Computed values

* wurtzite HgTe, (10-10) surface, 4.0 Å thick layer: revPBE (remark: doubtful: it includes the strain energy of another functional's geometry) surface energy γ -0.02 J/m^2
* Lu2In3N5 in Immm, (010) surface, 9.5 Å film: optB88-vdW (remark: doubtful: it includes the strain energy of another functional's geometry) surface energy γ 1.11 J/m^2
* wurtzite AlAs in #186, (10-10) surface, 10.4 Å thick layer: WC (remark: doubtful: it includes the strain energy of another functional's geometry) surface energy γ 0.70 J/m^2
* B2 RhAl in Pm-3m, (110) surface, 8.5 Å film: DFT (PBEsol) (remark: doubtful: it includes the strain energy of another functional's geometry) surface energy γ 2.12 J/m^2
* GaAl3N4 in Cm, (010) surface, 7.8 Å film: CHGNet 0.3.0 (machine-learned potential) surface energy γ 1.51 J/m^2
* wurtzite CdSe, (11-20) surface, 8.6 Å thick layer: PET-MAD-S 1.6+D3(BJ) (machine-learned potential) surface energy γ 0.43 J/m^2
* TiTaSi4 in #38, (010) surface, 7.1 Å thick layer: PET-OMat-S (machine-learned potential) surface energy γ 1.84 J/m^2
* Al2S3 in #167, (10-10) surface, 5.2 Å thick layer: PET-OMat-S (machine-learned potential) surface energy γ 0.15 J/m^2
* zinc-blende BN, (110) surface, 12.7 Å thick layer: DFT (PBEsol) surface energy γ 3.20 J/m^2
* HT-clinoenstatite MgSiO3, (001) surface, 7.4 Å thick layer: PBE+D3 (remark: doubtful: it includes the strain energy of another functional's geometry) surface energy γ 1.51 J/m^2
* WGeSi in I4mm, (100) surface, 6.5 Å film: SevenNet-0 (machine-learned potential) surface energy γ 1.41 J/m^2
* Pb3S2Se in #164, (11-20) surface, 6.3 Å thick layer: DFT (PBE) surface energy γ 0.55 J/m^2
* beta-Sn in I41/amd, (100) surface, 5.9 Å film: revPBE (remark: doubtful: it includes the strain energy of another functional's geometry) surface energy γ 0.28 J/m^2 [experiment: Sn (I41/amd): mean surface energy = 0.68 J/m² (solid at melting point)]
* LaIn3 in #221, (111) surface, 13.9 Å thick layer: vdW-DF-C09 (remark: doubtful: it includes the strain energy of another functional's geometry) surface energy γ 0.96 J/m^2
* InAlP2 in #156, (11-20) surface, 18.0 Å thick layer: r2SCAN meta-GGA surface energy γ 0.72 J/m^2
* baddeleyite-type TiO2 in #14, (001) surface, 9.9 Å thick layer: DFT (PBE) (remark: doubtful: it includes the strain energy of another functional's geometry) surface energy γ 0.55 J/m^2 [experiment: TiO2 (rutile, P42/mnm): mean surface energy = 2.2 J/m² (calorimetry)]
* KFeCl3 in #62, (001) surface, 21.3 Å thick layer: MACE-MPA-0 (machine-learned potential) surface energy γ 0.23 J/m^2
* ZrTaC2 in #166, (11-20) surface, 4.8 Å thick layer: DFT (PBEsol) surface energy γ 3.70 J/m^2
* alpha-cristobalite SiO2 in P41212, (001) surface, 10.6 Å film: DFT-LDA (remark: doubtful: it includes the strain energy of another functional's geometry) surface energy γ 2.14 J/m^2 [experiment: SiO2 (amorphous): mean surface energy = 0.27 J/m² (surface enthalpy)]
* TiSiC2 in #160, (11-20) surface, 6.3 Å thick layer: DFT (PBEsol) surface energy γ 2.12 J/m^2
* Si2CGe in #156, (11-20) surface, 5.2 Å thick layer: DFT (PBEsol) surface energy γ 0.73 J/m^2
* Na2LiSn in #194, (10-10) surface, 8.7 Å thick layer: DFT-LDA surface energy γ 0.74 J/m^2
* TiVSi4 in Amm2, (010) surface, 8.6 Å film: rVV10 (remark: doubtful: it includes the strain energy of another functional's geometry) surface energy γ 1.80 J/m^2
* YIrCoSi2 in #119, (100) surface, 9.9 Å thick layer: DFT (PBEsol) (remark: doubtful: it includes the strain energy of another functional's geometry) surface energy γ 2.34 J/m^2